First-principles data

α-cristobalite SiO2(101) with 4.9 single silanols per nm², band of the O-H stretch of hydrogen-bonded OH bonded to Si (the higher in wavenumber of 2 such; one mode per cell) at the reacting site after the step Hf-O-H* + AlMe3 → Hf-O-AlMe2* + CH4 (earlier: HfCl4 binds at O-H and loses Cl as HCl, then H2O replaces the grafted group's Cl with OH, releasing HCl (three times)), 1.6 nm² cell
functional: r2SCAN+rVV10
remark: not checked against measurements; the product may have lower forms
IR intensity per cell with the field normal to the surface: 140 km/mol